At the r²SCAN+D3(BJ) level, the neutral S vacancy (site 5 of 5) in trigonal W$_{3}$VS$_{5}$Se$_{3}$ in No. 156 (36-atom cell) shows a density of electronic states g(E) within roughly 0.4 eV on either side of the Fermi level of 0.122 states/eV per atom, a degree of spin polarisation around E$_{F}$ of -34.56 %, a total magnetization of the cell of 2.88 Bohr magnetons and a largest single-site spin moment (m$_{max}$) of 0.962 Bohr magnetons.
According to vdW-DF2, the neutral Si vacancy (next to 5 Ni, 2 Ru and 6 Si) in rhombohedral RuNi$_{3}$Si$_{4}$ in No. 146 (32-atom cell, from the pure elements) (remark: doubtful: it includes the strain energy of another functional's geometry) has a defect formation enthalpy ΔH$_{f}$ of -1.31 eV.
At the PBEsol level, the neutral As vacancy in tetragonal BaMn$_{2}$As$_{2}$O in No. 123 (24-atom cell, from the pure elements) shows a defect formation enthalpy ΔH$_{f}$ of 1.10 eV.
At the r2SCAN level, the neutral Ti vacancy in rhombohedral TiNb$_{3}$C$_{3}$ in No. 160 (28-atom cell, from the pure elements) shows a defect formation enthalpy ΔH$_{f}$ of 5.13 eV.
According to PBEsol, tetragonal CoCu$_{2}$ (001) in No. 139 (11.0 Å film) has a magnetic moment per atom of 0.52 Bohr magnetons per atom.
At the HSE06 level, a neutral O self-interstitial in pyrochlore Gd$_{2}$Ir$_{2}$O$_{7}$ (44-atom cell, from the pure elements) (remark: doubtful: it includes the strain energy of another functional's geometry) shows a defect formation enthalpy ΔH$_{f}$ of 2.29 eV.
At the LAK level, monoclinic SiSTe in No. 14 shows an average electron effective mass of 0.74 m₀.
According to MACE-MPA-0+D3(BJ) (machine-learned potential), trigonal SrZnO$_{2}$ in No. 152 (remark: without LO-TO splitting) has a top zone-centre optical mode of 586 cm^-1.
At the PBEsol level, the neutral Te vacancy (site 2 of 2) in monoclinic Zn$_{5}$S$_{3}$Te$_{2}$ in No. 8 (30-atom cell, from the pure elements) shows a defect formation enthalpy ΔH$_{f}$ of 2.18 eV.
According to WC, a Ca substitutional on Ba in cubic BaF$_{2}$ (1 in 8) (remark: doubtful: it includes the strain energy of another functional's geometry) has a substitution energy E$_{sub}$ of 0.44 eV.
At the r2SCAN level, tetragonal TiWN (110) in No. 109 (8.9 Å film) shows a density of electronic states g(E) within roughly 0.2 eV on either side of the Fermi level of 0.710 states/eV per atom.
According to r²SCAN+D3(BJ), a neutral Ti vacancy (site 2 of 2) in Ti3Nb3Ir2 in Pmm2 (32-atom cell) has a density of electronic states g(E) within roughly 0.4 eV on either side of the Fermi level of 0.843 states/eV per atom.
At the optB88-vdW level, trigonal InGa$_{2}$N$_{2}$As (11$\bar{2}$0) in No. 156 (7.1 Å film) shows a calculated energy band gap of 0.57 eV.
According to PET-OMat-S (machine-learned potential), trigonal Ba$_{3}$Mg$_{5}$ZnSb$_{6}$ in No. 157 has a volume of 32.6 Å^3/atom.
According to HSE12s, the neutral Zn vacancy (site 1 of 2) in rhombohedral BaSrZn$_{2}$ in No. 160 (28-atom cell) has a density of electronic states g(E) within roughly 0.4 eV on either side of the Fermi level of 0.885 states/eV per atom.
At the PBEsol+D3 level, rhombohedral BiBr$_{3}$ in No. 148 shows a calculated energy band gap of 2.68 eV.